| Compound | Space group | System | Functional | VBM depth below vacuum [eV] |
|---|---|---|---|---|
| MgZnO2(100) slab | C2/m, monoclinic | film 19.3 angstroms in thickness | AM05 | 4.9 |